First-principles data

* a-In–Ga–Zn–O with cation ratio In:Ga:Zn = 3:1:1, O atom (neighbours Ga at 1.88 Å (which has 5 O), Zn at 1.95 Å (4 O), In at 2.11 Å (6 O); 2.21 Å from the defect) at an O vacancy (charge +2; the missing O was bonded to 1 In and 2 Ga; nearest metals Ga at 2.1 Å, Ga at 2.2 Å, In at 2.8 Å, In at 3.4 Å and In at 3.5 Å): r2SCAN ΔSCF (remark: not checked against measurements; a learned potential made the glass; without the cell's charged background, about 0.2 eV higher per unit of positive charge) O 1s XPS binding energy shift vs. the mean over O atoms in the defect-free film -0.11 eV
* 2H-MoS2 (P63/mmc) with Te on 2.08% of the S sites (7.7×10²⁰ cm⁻³), bulk layered crystal, periodic array of neutral dopants, at the undoped r2SCAN+rVV10 lattice, no spin-orbit coupling: HSE06 on r2SCAN+rVV10 geometries (remark: not checked against measurements) K electron valley energy relative to the conduction band bottom in the undoped host 0.001 eV, change in the K-point conduction valley energy measured from the band edge due to doping 0.060 eV
* gaseous Ti(NMe2)3(O2CH), name: tris(dimethylamido)(formato)titanium: G0W0@ωB97X-D3(BJ)//ωB97X-D3(BJ) (remark: not checked against measurements) E_B of occupied level 7 (numbered from the HOMO, degenerate levels grouped) 12.8 eV, E_B of occupied level 8 (numbered from the HOMO, degenerate levels grouped) 13.2 eV, E_B of occupied level 9 (numbered from the HOMO, degenerate levels grouped) 13.6 eV, E_B of occupied level 10 (numbered from the HOMO, degenerate levels grouped) 13.9 eV, E_B of occupied level 11 (numbered from the HOMO, degenerate levels grouped) 14.7 eV, E_B of occupied level 12 (numbered from the HOMO, degenerate levels grouped) 15.1 eV
* Al(Me-amd)I2 adsorbed on Al-terminated θ-CuAl2(001), Me-amd: N,N'-dimethylacetamidinate: rev-vdW-DF2 (remark: this method missed its lab check on binding energies) harmonic Gibbs free energy of adsorption at 10 Pa and 300 °C -0.02 eV, harmonic Gibbs free energy of adsorption at 10 Pa and 400 °C 0.33 eV
* gas-phase ligand-exchange reaction WBr₅ + Al(CH₃)₃ → W(CH₃)Br₄ + Al(CH₃)₂Br: transition-state theory with Eckart tunneling on r2SCAN-D4//ωB97X-D3(BJ) (ωB97X-V for some structures) (remark: not checked against measurements; part of the path wasn't followed, so the barrier may be higher; overstated, as the saddle lies below the reactants; strong spin-orbit coupling is left out) log10 rate constant (cm3 molecule-1 s-1, 100 °C, high-P limit) -11.0, log10 rate constant (cm3 molecule-1 s-1, 200 °C, high-P limit) -11.9, log10 rate constant (cm3 molecule-1 s-1, 300 °C, high-P limit) -12.5, log10 rate constant (cm3 molecule-1 s-1, 400 °C, high-P limit) -12.8
* surface step H₂* → 2 H* over the Si-terminated (112) facet of the tetragonal polymorph of WSi₂ carrying 12.1 O per nm², periodic surface cell of 1.24 square nanometres: harmonic transition-state theory on r2SCAN+rVV10//rev-vdW-DF2 (remark: the same calculation in rev-vdW-DF2 missed its lab check on clean surfaces' barriers; the surface itself rearranges; the layer rearranges into a higher form than its reference, and a lower one may exist; the barrier may be too high, as the path starts above the reactants' lowest state; may include a further rebuilding of the surface; the products may have a lower form, or attract) log10 k_b (s⁻¹ per site, unit coverages) at 300 °C 1.5
* amorphous In-Ga mixed oxide with a molar In-to-Ga ratio of 1:5, Ga atom (bonded to 5 O at 1.84 to 2.05 Å), quenched, defect-free, sample ID 3: r2SCAN with semicore states (remark: such values missed their lab check; a learned potential made the glass) gallium-71 quadrupolar coupling C_Q -21.4 MHz
* V_O near the SiO₂/polar-face 4H-SiC interface (model 3), 0.6 Å into the amorphous SiO2 from interface 2, the C face, (000-1), of 4H-SiC against SiO2, total charge +1, reaction: among the atoms of Si-H-C, a step that breaks C-H and Si-H and forms C-Si and O-H: HSE06 + transition-state theory with a kT/h prefactor (remark: one path at one site in one model; a more direct path may be much lower; the reactants have a lower arrangement; not checked against measurements) log10 of the zero-point-energy-corrected forward reaction frequency in Hz (s⁻¹) at 125 °C 6.2, log10 of the zero-point-energy-corrected forward reaction frequency in Hz (s⁻¹) at 400 °C 9.2
* InP (F-43m) at 6.25% Ca occupancy of the In site (1.2×10²¹ Ca atoms per cm³), non-SOC calculation, ordered array of charge-neutral dopants, undoped r2SCAN+rVV10 cell parameters: HSE06 on r2SCAN geometries (remark: this method missed its lab check) computed Δ(E_C − E_V) on doping for the host-like band edges 0.151 eV
* hydroxylated m-HfO₂(1̄11) with terminal and bridging OH coverages of 2.3 and 2.3 nm⁻², Si atom (bonded to 3 I, and to O of the surface) of intact adsorbed SiI4, surface coverage 0.76 nm⁻²: HSE06 ΔSCF on r2SCAN+rVV10 geometries (remark: not checked against measurements; partly dissociated, with a bond stretched by over 18%; at best metastable, as a reacted form is lower) Si 2p3/2 chemical shift referenced to the silicon atom bonded to 4 I in the free SiI₄ molecule -0.94 eV
* tetragonal (P42/nmc) HfO2 with Mg on 6.25% of the cation sites and Mo on 6.25% of the cation sites, stress-free, one quasi-random Hf28Mg2Mo2O64 cell: HSE06 (remark: not checked against measurements; the tetragonal cell is distorted, and is tetragonal only on average) average ion-clamped dielectric constant ε_∞ 4.46
* MgZn3Se4 [P-43m], Al on Zn's site, an ordered alloy: DD-RSH-CAM (remark: this method missed its lab check) maximum stable charge state, q_max 1 e, lowest charge state that is stable 0.00 e
* gas-phase dissociative ionization e⁻ + Pt(CO)3(NMe3) → Pt(CO)2(NMe3)⁺ + CO + 2 e⁻: ωB97M-V//ωB97X-D3(BJ) (remark: not checked against measurements; far from the other functionals) thermochemical threshold E_th(0 K) 7.71 eV
* O-covered Rh(111) at a coverage of 16.1 O atoms/nm², starting from the clean surface, in-plane supercell area: 0.75 nm2: r2SCAN+rVV10 (remark: from a provisional projection; r2SCAN+rVV10's magnetism here may be an artefact) average O-Rh ICOHP for added O at an fcc hollow site bonded to 3 Rh -3.45 eV, avg. O-Rh ICOBI bond order (fcc hollow, added O bonded to 3 Rh) 0.47
* reaction Al(N(CH3)3)* → Al* + N(CH3)3* on Al-terminated D023-ZrAl3(110): rev-vdW-DF2 breaking Al-N bond distance at the TS 3.15 Å, magnitude of the TS imaginary frequency with the slab atoms held fixed 36 cm-1, transition-state net Bader charge of the adsorbate 0.04 e, ZPE correction to E_a,fwd -0.06 eV
* cubic diamond (C), substitutional sulfur atom, charge state q = 0: HSE06 (partly with r2SCAN force constants) + T-matrix (remark: not checked against measurements; from a small supercell, whose images affect the defect strongly; the force constants are rough) lowest frequency of resonant phonon scattering, identified from phase shifts, sharp or broad 9.4 THz
* a-In–Ga–Zn–O with cation ratio In:Ga:Zn = 3:2:1, O atom (bonded to 1 In and 2 Ga; 3.08 Å from the defect) at an O vacancy holding two H (charge +2; as one H on metal and a hydroxyl; the missing O was bonded to 1 In, 1 Ga and 1 Zn; nearest metals Zn at 1.9 Å, Ga at 1.9 Å, In at 2.3 Å, Ga at 3.3 Å and In at 3.7 Å): r²SCAN (remark: such values missed their lab check; a learned potential made the glass) NQCC C_Q for ¹⁷O 5.17 MHz, η (EFG) 0.36
* amorphous In₂O₃, O atom (neighbours In at 2.15 Å (which has 5 O), In at 2.16 Å (6 O), In at 2.18 Å (6 O), In at 2.42 Å (5 O); 2.75 Å from the defect) at an O vacancy (charge 0; the missing O was bonded to 4 In; nearest metals In at 1.8 Å, In at 1.9 Å, In at 2.2 Å, In at 2.9 Å and In at 3.5 Å): LAK with a full core hole on r2SCAN geometries (remark: such values missed their lab check; a learned potential made the glass; it may ionize in a larger cell) chemical shift of the O K absorption edge onset vs. the same atom with the defect absent -0.31 eV, O K-edge XAS centroid shift vs. the same atom in the defect-free structure 0.03 eV
* hydroxylated wurtzite ZnO(0001), with 5.6 bridging OH per nm², C atom (in C7H19N2Sn; bonded to 3 H and N; one of 4 alike) of the adsorbed product of the step O-H* + Sn(iPr)(NMe2)3 → O-Sn(iPr)(NMe2)2* + HNMe2, coverage 0.92 per nm²: r2SCAN ΔSCF on r2SCAN+rVV10 geometries (remark: not checked against measurements; the slab has an unscreened polarization field; the product may have lower forms) core-level C 1s binding-energy shift (relative to C bonded to 3 H and N in gaseous Sn(iPr)(NMe2)3) -1.92 eV, initial-state part of the C 1s shift (relative to C bonded to 3 H and N in gaseous Sn(iPr)(NMe2)3) -0.65 eV, final-state (screening) part of the C 1s shift (relative to C bonded to 3 H and N in gaseous Sn(iPr)(NMe2)3) -1.27 eV
* ZnO (P63mc) with Pb on 1.39% of the Zn sites (5.9×10²⁰ cm⁻³), periodic array of neutral dopants, at the undoped r2SCAN lattice, no spin-orbit coupling: r²SCAN (remark: not checked against measurements; one dopant per cell can't show mixed charge states) number of free carriers per dopant atom in the host bands 0.00
* fluorinated (1̄11) facet of m-ZrO₂ carrying 18.0 F per square nanometre, reaction ZrCl* + F* + HCl(g) → ZrCl2* + HF(g) at a top Zr atom (originally bonded to 6 F; already out on the surface, 6.4 Å from its lattice site), restructured surface, 1.33 nm² supercell: rev-vdW-DF2//r2SCAN+rVV10 (remark: not checked against measurements; the surface has many rebuilt forms, and lower ones may exist; the surface is metastable, as it has a lower form) reaction energy of the ligand's uptake 0.27 eV
* α-cristobalite SiO2(101) with 4.9 single silanols per nm², band of the bend of OH bonded to Si (mixed with the Si-O stretch of OH bonded to Si; motion of the slab's own bonds; the lower in wavenumber of 2 such; 4 modes per cell) at the reacting site before the step Ge-O-H* + HfCl4 → Ge-O-HfCl3* + HCl (earlier: GeCl4 binds at O-H and loses Cl as HCl, then H2O replaces the grafted group's Cl with OH, releasing HCl (three times)), 1.6 nm² cell: r2SCAN+rVV10 (remark: such values missed their lab check in r2SCAN+rVV10) ω_harm (intensity-weighted mean) 972 cm-1
* amorphous Ga2O3, Ga atom (bonded to 4 O; 3.95 Å from the defect) at an O vacancy holding one H (charge +1; as H on metal; the missing O was bonded to 3 Ga; nearest metals Ga at 1.7 Å, Ga at 1.9 Å, Ga at 2.8 Å, Ga at 2.9 Å and Ga at 3.2 Å): r²SCAN (remark: such values missed their lab check; a learned potential made the glass) gallium-71 quadrupolar coupling C_Q 17.3 MHz, η (EFG) 0.39
* orthorhombic RhSi [Pnma], solute V atoms, Δμ_i ≤ 0 and vacancy E_f ≥ 0 as the only bounds on the rich limits, no limits from other compounds: optB86b-vdW on r2SCAN geometries (remark: not checked against measurements) equilibrium interstitial diffusion activation energy Q in the Rh-rich limit, measured from its lowest-energy site 3.31 eV, equilibrium interstitial diffusion activation energy Q in the Si-rich limit, measured from its lowest-energy site 3.91 eV
* first intermediate in the wet H₂O₂ etch of GeO₂, cleaving the Ge-O bond of the cluster model Ge(OGeH₃)(OH)₂-OGeH₃ in aqueous solution with the O-O bond of H₂O₂ retained, 3 further explicit waters, etchant at 1 mol/L, associative path; at this point: adduct: ωB97M-V/SMD//B3LYP-D4 Wiberg index of the scissile Ge–O bond to the leaving group 0.55
* reaction AlH(CH3)2* → AlH(CH3)* + CH3* on Al/Ni-terminated NiAl(110) precovered with 2.4 dmap per nm², 1.64 nm² cell, dmap: 1-dimethylamino-2-propoxide: harmonic transition-state theory on optB88-vdW//rev-vdW-DF2 (remark: the same calculation in rev-vdW-DF2 missed its lab check on clean surfaces' barriers; the layer rearranges into a lower form than its reference; the layer has a lower arrangement that the search missed) log10 k_b (s⁻¹ per site, unit coverages) at 300 °C 5.2
* hexagonal TaSi₂ [P6₂22], chromium incorporated on the silicon sublattice, Δμ_i ≤ 0 and vacancy E_f ≥ 0 as the only bounds on the rich limits, no limits from other compounds: PBEsol on r2SCAN geometries (remark: not checked against measurements) Cr impurity formation energy in the Ta-rich limit, referenced to bulk Cr 1.14 eV, Cr impurity formation energy in the Si-rich limit, referenced to bulk Cr 2.01 eV
* gas-phase dissociative electron attachment e⁻ + ScCl2(NEtMe) → ScCl2⁻ + NEtMe: CCSD(T)//ωB97X-D3(BJ) (remark: not checked against measurements; spin-contaminated) thermochemical threshold E_th(0 K) 2.54 eV
* amorphous In-Zn mixed oxide with a molar In-to-Zn ratio of 1:1, O atom (bonded to 2 In and 2 Zn; 3.21 Å from the defect) at interstitial H (charge +1; as a hydroxyl; nearest metals Zn at 2.5 Å, Zn at 2.5 Å, In at 2.6 Å, Zn at 2.9 Å and Zn at 2.9 Å): LAK on r2SCAN geometries (remark: such values missed their lab check; a learned potential made the glass) NQCC C_Q for ¹⁷O 2.34 MHz
* amorphous In-Ga-Zn oxide (In:Ga:Zn = 5:1:6), In atom (bonded to 6 O; 3.03 Å from the defect) at an O vacancy with one H 2.7 Å away (charge -1; as H on metal; the missing O was bonded to 1 In, 1 Ga and 1 Zn; the metals nearest to the vacant site are Ga at 1.6 Å, Zn at 1.7 Å, In at 2.3 Å, Zn at 3.2 Å and Zn at 3.7 Å): LAK on r2SCAN geometries (remark: such values missed their lab check, which had only other elements; a learned potential made the glass; it may ionize in a larger cell; metals trap two of the electrons, and in HSE06 such forms are almost never as stable as charge +1; the sign means little, as η is near 1) ¹¹⁵In quadrupolar coupling constant C_Q -142 MHz
* amorphous Ga-Zn mixed oxide with a molar Ga-to-Zn ratio of 1:2, H atom (neighbours Ga at 1.58 Å (which has 3 O); nearest O at 2.70 and 2.71 Å) at an O vacancy holding one H (charge 0; as H on metal; the missing O was bonded to 2 Ga and 1 Zn; nearest metals Ga at 1.7 Å, Ga at 2.0 Å, Zn at 2.1 Å, Zn at 2.5 Å and Zn at 3.4 Å): HSE06 on r2SCAN geometries (remark: a learned potential made the glass; this form is never the stable one in HSE06) l = 0 component of the spin population in the atom's PAW augmentation sphere 0.019 electrons
* oxygen vacancy with an added fluorine atom near the interface of Al₂O₃ deposited on GaN(0001), interface 1 between GaN (Ga face, (0001)) and amorphous Al₂O₃, 4.8 Å into the Al₂O₃: r²SCAN (remark: one site in one model; not checked against measurements) E_b (>0 bound) vs. interstitial F at 5.2 Å in a-Al₂O₃, E_F = E_CBM(GaN) 0.90 eV